[r2SCAN] Ta3Ag2 [I4/mmm], (110) surface, 9.5 Å film: mean distance to the nearest neighbour = 2.746 Å, distance between the film's outermost nuclei = 7.267 Å, shortest distance between two atoms = 2.668 Å